1. KTl2PuF6 in #12: DFT-r2SCAN energy of formation -2.96 eV/atom
2. IrPt5Zn6 in #10: DFT-r2SCAN permittivity at 633 nm (ε1) -6.1, permittivity at 633 nm (ε2) 15
3. La3Pt2Cu2Si4 in #71: DFT-r2SCAN mean Bader charge (La) 1.53 e, mean Bader charge (Pt) -1.26 e, mean Bader charge (Cu) -0.59 e, mean Bader charge (Si) -0.22 e
4. Zr6SiAs2 in P-62m: DFT-r2SCAN reflectance (450 nm) 38 %, reflectance (550 nm) 62 %, reflectance (633 nm) 64 %, reflectance (650 nm) 63 %
5. Tb2Al3Si2 in #12: DFT-r2SCAN elastic constant (C46) 1.1 GPa
6. Cr4AlC2P in #187: DFT-r2SCAN electrons per atom (filled shells, P 3p) 3.5, band centre from the Fermi level (filled shells, P 3p) -4.64 eV
7. Ga3O3N in #174: r2SCAN shifted to the HSE06 gap refractive index at long wavelengths 1.86, electronic permittivity 3.46, refractive index at 589 nm 1.91, birefringence at long wavelengths 0.023, birefringence at 589 nm 0.026, onset of direct absorption at 1 per μm 3.07 eV
8. YWN2 in Pnma: DFT-r2SCAN bulk modulus 242 GPa
9. PbFe(BO3)2 in #148: r2SCAN+U mean Bader charge (Pb) 1.78 e, mean Bader charge (Fe) 2.02 e, mean Bader charge (B) 2.41 e, mean Bader charge (O) -1.44 e
10. BaNiScS3 in #63: DFT-r2SCAN field gradient Vzz (Ba) -4.79 ×10²¹ V/m², field gradient's asymmetry (Ba) 0.85, quadrupole coupling size (Ba) 27.4 MHz, highest NQR line (Ba) 15.2 MHz, field gradient Vzz (Ni) 9.82 ×10²¹ V/m², field gradient's asymmetry (Ni) 0.34
11. ordered Zr0.75Ti0.25Al2 in #160: DFT-r2SCAN energy of formation -0.54 eV/atom
12. CsTlSe4 in #8: DFT-HSE06 computed band gap 0.36 eV